Simulation summary

At the DFT-LDA level, Mg3Pb5Se2Te6 (Cm) shows an orientationally averaged effective hole mass (harmonic average) of 0.588 mₑ.
At the GGA-PBEsol level, tin carbide (SnC7) (No. 215) shows an orientationally averaged effective hole mass (harmonic average) of 0.371 mₑ, a VRH shear modulus G of 206.0 GPa, an isotropic Young's modulus in the Voigt–Reuss–Hill (VRH) scheme of 497.7 GPa, a stiffness matrix element C11 of 526.9 GPa and a stiffness matrix element C12 of 162.4 GPa.
At the GGA-PBEsol level, CaCN2 (R-3m) (+0.5% biaxial strain in the (0001) plane) shows an orientationally averaged effective hole mass (harmonic average) of 0.825 mₑ, an E_strain of 0.290 meV/atom and a mean in-plane stress (negative in compression) of 0.570 GPa.
At the GGA-PBEsol level, ordered Cs0.5Rb1.5Se3 (No. 8) (under biaxial strain of -3% in the (001) plane) shows an orientationally averaged effective hole mass (harmonic average) of 1.292 mₑ, an E_strain of 6.637 meV/atom and a mean in-plane stress (negative in compression) of -1.062 GPa.
At the MS2 level, titanium dioxide-II shows an orientationally averaged effective hole mass (harmonic average) of 1.474 mₑ. Measurements on TiO2 (anatase, I41/amd) find a hole mass of 0.8 m_e.
At the GGA-PBE level, Li2TaNbO6 (C2) shows an orientationally averaged effective hole mass (harmonic average) of 1.570 mₑ.
According to PBE+D3(BJ), potassium sodium chloride (K2NaCl3) (No. 139) (-3% (001) biaxial strain, out-of-plane dimension fixed) has an orientationally averaged effective hole mass (harmonic average) of 1.718 mₑ, an E_strain of 10.73 meV/atom and a mean in-plane stress (negative in compression) of -2.054 GPa.
According to RPBE, Al3As2Sb (No. 156) has an orientationally averaged effective hole mass (harmonic average) of 0.215 mₑ, a VRH shear modulus G of 35.74 GPa, an isotropic Young's modulus in the Voigt–Reuss–Hill (VRH) scheme of 88.52 GPa, a stiffness matrix element C11 of 109.2 GPa and a stiffness matrix element C12 of 32.11 GPa.
At the GGA-PBE level, Ta2O5 (Cmmm) (+3% uniaxial strain along [100], other dimensions held) shows an orientationally averaged effective hole mass (harmonic average) of 2.337 mₑ, an E_strain of 12.89 meV/atom and a uniaxial stress (tension positive) of 9.777 GPa.
At the GLLB-SC level, indium aluminum nitride (In2AlN3) (No. 164) (+2.4% [11-20] uniaxial strain) (remark: doubtful) shows an orientationally averaged effective hole mass (harmonic average) of 0.596 mₑ.
According to r²SCAN, Sc2InGa2N5 (Immm) (on the lattice of Sc2InAl2N5) has an orientationally averaged effective hole mass (harmonic average) of 0.485 mₑ.
According to GGA-PBE, ordered Zr0.75Hf0.25O2 (No. 115) (under biaxial strain of +1% in the (001) plane) (remark: doubtful) has an orientationally averaged effective hole mass (harmonic average) of 1.481 mₑ.
According to optB88-vdW, HfSiO4 (hafnium silicate) (No. 69) (remark: doubtful) has an orientationally averaged effective hole mass (harmonic average) of 1.794 mₑ.
According to GGA-PBE, ScInBN3 (No. 164) has an orientationally averaged effective hole mass (harmonic average) of 0.567 mₑ.
At the AM05 level, GeO2 (P6422) (remark: doubtful) shows an orientationally averaged effective hole mass (harmonic average) of 3.528 mₑ.
According to GLLB-SC, lead platinum sulfide (Pb3PtS8) (No. 166) has an orientationally averaged effective hole mass (harmonic average) of 1.652 mₑ.